DFT results

LaInOTe in R3m was studied in MACE-MPA-0 (machine-learned potential) (remark: without LO-TO splitting), where its highest zone-center phonon frequency equals 215 cm⁻¹. AsCdGeP in R3m (-1% uniaxial strain along [0001]) was studied in GGA-PBEsol, where its lattice constant a equals 4.086 Å, its lattice constant c equals 19.96 Å, its density equals 5.022 g/cm³, its mean distance to the nearest neighbour equals 2.445 Å, its shortest distance from As to its first shell of neighbours equals 2.375 Å and its longest distance from As to its first shell of neighbours equals 2.533 Å. In2SeS in Pmn21 (at 2 GPa) was studied in GGA-PBE, where its lattice constant a equals 4.065 Å, its lattice constant b equals 4.460 Å, its lattice constant c equals 10.94 Å, its density equals 5.702 g/cm³ and its mean distance to the nearest neighbour equals 2.586 Å. K2PbSiO4 in Pmmm was studied in PBE+D3 (remark: doubtful: it includes the strain energy of another functional's geometry), where its formation energy equals -1.4 eV per atom. Within GGA-PBE, TiSO5 in Pnma (+1.6% biaxial strain in the (001) plane) is found to have a theoretical band gap of 2.1 eV. Within GGA-PBE, AlCuNiRu in P4mm is found to have a density of states within about 0.2 eV of the Fermi level of 1.003 states/eV per atom. Ga4In4SSe7 in P3m1 was studied in r2SCAN+D3(BJ), where its mean electron effective mass equals 0.16 electron masses. Within GGA-PBEsol, O8Si3Ti in R-3m (-2.25% biaxial strain in the (11-20) plane) is found to have a lattice constant a of 5.324 Å, a lattice constant c of 52.67 Å, a density of 1.959 g/cm³, a mean distance to the nearest neighbour of 1.618 Å, a shortest distance from Si to its first shell of neighbours of 1.593 Å and a longest distance from Si to its first shell of neighbours of 1.631 Å. Within r²SCAN, β-NiZn in Pm-3m (-2.4% uniaxial strain along [001]) (remark: doubtful) is found to have an energy relative to the unstrained cell of 0.158 meV/atom. Within r²SCAN, VNbC2 in P-6 is found to have a density of 6.380 g/cm³, a mean distance to the nearest neighbour of 2.064 Å, a lattice constant a of 5.081 Å, a lattice constant c of 5.863 Å and a mean distance from the V site to its first shell of neighbours of 2.054 Å. KLaO6Ti2 in P4/mmm (-0.8% biaxial strain in the (001) plane) was studied in GGA-PBE, where its volume equals 12 Å³ per atom. Ti2HfMoC4 in P2/m was studied in LAK (remark: doubtful: it includes the strain energy of another functional's geometry), where its formation energy equals -0.7 eV per atom. Within GGA-PBE, Si5C3Ge2 in R3m (+1% biaxial strain in the (0001) plane) is found to have a strain normal to the (0001) plane of -0.460 %. Within r²SCAN, In2MoO6 in P42/mnm is found to have a mean electron effective mass of 0.65 electron masses. Within PBE+D3(BJ), ordered WS1.75Se0.25 in Pm (-1.6% biaxial strain in the (001) plane) is found to have a longest distance from W to its first shell of neighbours of 2.523 Å and a strain normal to the (001) plane of 0.549 %. ordered InAs0.2Sb0.8 in R3m was studied in WC, where its formation energy equals -0.1 eV per atom.